Calculated properties

Task: estimate the r²SCAN result for AlB2-type YB₂ ((0001) biaxial strain, ε = -1%).
Answer: lowest zone-centre optic mode frequency (negative when imaginary) 352.1 cm^-1

Q: What does MACE-MPA-0 (machine-learned potential) give for Ba1 Ca1 Mg2 O4 (space group #123)?
A: The lowest zone-centre optic mode frequency (negative when imaginary) is -170.9 cm^-1.

Q: What does GGA-PBEsol give for Al1 Au1 Cu2 (space group #216) (in the Cu₂AuSn lattice)?
A: The lowest zone-centre optic mode frequency (negative when imaginary) is 68.77 cm^-1.

Task: estimate the GGA-PBEsol result for ordered Al₀.₇₅Ga₀.₂₅As (space group #215) ((111) biaxial strain, ε = -0.75%).
Answer: lowest zone-centre optic mode frequency (negative when imaginary) 77.10 cm^-1

Task: estimate the PBE+D3(BJ) result for S2 W1 (space group #194) (+4.5% [11̄00] uniaxial strain).
Answer: lowest zone-centre optic mode frequency (negative when imaginary) 27.27 cm^-1

Task: estimate the GGA-PBEsol result for Si3C (space group R3m) (-2% uniaxial strain along [0001]).
Answer: lowest zone-centre optic mode frequency (negative when imaginary) 133.7 cm^-1

Task: estimate the MACE-MPA-0 (machine-learned potential) result for ordered Sn₀.₂Ge₀.₄Si₀.₄ (space group #8).
Answer: lowest zone-centre optic mode frequency (negative when imaginary) 63.88 cm^-1

Task: estimate the PET-OMAD-S (machine-learned potential) result for ordered Ge₀.₇₅Si₀.₂₅ (space group #187) (-2% [0001] uniaxial strain).
Answer: lowest zone-centre optic mode frequency (negative when imaginary) 50.39 cm^-1

Task: estimate the rev-vdW-DF2 result for ordered W₀.₅Mo₀.₅Se₂ (space group #187) ((0001) biaxial strain, ε = +1%).
Answer: lowest zone-centre optic mode frequency (negative when imaginary) 23.98 cm^-1

Q: What does r²SCAN give for HfTaC2 (space group P4/mmm)?
A: The lowest zone-centre optic mode frequency (negative when imaginary) is 159.9 cm^-1.

Task: estimate the SevenNet-0 (machine-learned potential) result for Ag1 Cu1 Ga1 In1 O4 (space group #156).
Answer: lowest zone-centre optic mode frequency (negative when imaginary) 32.45 cm^-1

Task: estimate the PET-MAD-S 1.6 (machine-learned potential) result for C10 Si8 Sn1 Ta1 (space group #160).
Answer: lowest zone-centre optic mode frequency (negative when imaginary) 52.99 cm^-1

Task: estimate the MACE-MPA-0+D3(BJ) (machine-learned potential) result for Hf2NbTiO8 (space group I-42m).
Answer: lowest zone-centre optic mode frequency (negative when imaginary) 89.81 cm^-1

Q: What does r²SCAN+D3(BJ) give for Rh2O3 (space group R-3c) (+2% biaxial strain in the (0001) plane)?
A: The lowest zone-centre optic mode frequency (negative when imaginary) is 201.0 cm^-1.

Task: estimate the PET-OMat-S (machine-learned potential) result for a sheet of CaCdCl4 (-1.5% uniaxial strain in its plane, at right angles to a shortest lattice vector).
Answer: lowest zone-centre optic mode frequency (negative when imaginary) 52.58 cm^-1

Task: estimate the LDA result for Ag1 Cu1 O1 (space group #67) (remark: doubtful: it relaxed to a cell whose proportions differ from the given one's by over 8%).
Answer: lowest zone-centre optic mode frequency (negative when imaginary) 18.63 cm^-1

Q: What does GGA-PBE give for Br1 Cl3 Cs2 Rb2 (space group #99) ((100) biaxial strain, ε = +0.8%)?
A: The lowest zone-centre optic mode frequency (negative when imaginary) is 25.66 cm^-1 and the one-third of the trace of the high-frequency dielectric tensor is 2.707.

Task: estimate the GGA-PBE result for Be1 O2 Zn1 (space group #156) ((0001)-plane biaxial strain: +1.5%, cell clamped out of plane).
Answer: lowest zone-centre optic mode frequency (negative when imaginary) 179.8 cm^-1, one-third of the trace of the high-frequency dielectric tensor 3.846, mean long-wavelength refractive index 1.961 and ne − no 0.043

Task: estimate the GGA-PBE result for tetragonal ZrOS (space group P4/nmm).
Answer: lowest zone-centre optic mode frequency (negative when imaginary) 161.0 cm^-1

Q: What does r²SCAN give for Al1 As2 In2 Sb1 (space group #156)?
A: The lowest zone-centre optic mode frequency (negative when imaginary) is 34.91 cm^-1.

Q: What does GGA-PBE give for CrNbO4 (space group Cmmm) (on the lattice of TiNbO4)?
A: The lowest zone-centre optic mode frequency (negative when imaginary) is -49.27 cm^-1.

Q: What does MACE-MPA-0 (machine-learned potential) give for CuGaO2 (space group R3m)?
A: The lowest zone-centre optic mode frequency (negative when imaginary) is 84.41 cm^-1.

Q: What does GGA-PBE give for Al1 As2 Ga2 Sb1 (space group #119) ((001) biaxial strain, ε = +1%)?
A: The lowest zone-centre optic mode frequency (negative when imaginary) is 58.68 cm^-1.

Task: estimate the GGA-PBEsol result for Al2AsSb (space group Pmm2).
Answer: lowest zone-centre optic mode frequency (negative when imaginary) 48.15 cm^-1

Task: estimate the r²SCAN result for δ′-NbN (space group P63/mmc).
Answer: lowest zone-centre optic mode frequency (negative when imaginary) 174.7 cm^-1

Q: What does LDA give for NbSn2S6 (space group P-3m1) (at 6 GPa)?
A: The lowest zone-centre optic mode frequency (negative when imaginary) is 48.84 cm^-1.

Q: What does Tersoff (force field) give for Ge1 Si2 (space group #12) ((001) biaxial strain, ε = +1.5%)?
A: The lowest zone-centre optic mode frequency (negative when imaginary) is 151.2 cm^-1.

Q: What does GGA-PBE give for Ag1 Hf2 (space group #139)?
A: The lowest zone-centre optic mode frequency (negative when imaginary) is 105.1 cm^-1.

Task: estimate the SevenNet-l3i5+D3(BJ) (machine-learned potential) result for 6H-ZnS.
Answer: lowest zone-centre optic mode frequency (negative when imaginary) 40.17 cm^-1

Task: estimate the EAM (force field) result for Ag1 Al2 Cu1 (space group #187) (remark: doubtful: it relaxed to a cell whose proportions differ from the given one's by over 8%).
Answer: lowest zone-centre optic mode frequency (negative when imaginary) 54.37 cm^-1

Task: estimate the SevenNet-0 (machine-learned potential) result for GePtF6 (space group R-3m).
Answer: lowest zone-centre optic mode frequency (negative when imaginary) -142.3 cm^-1

Task: estimate the GGA-PBEsol result for TlScSSe (space group R3m).
Answer: lowest zone-centre optic mode frequency (negative when imaginary) 51.12 cm^-1